First-principles data

When Pd5Te3 [P321] is calculated with r²SCAN+rVV10, the calculated energy band gap is 0.0 eV.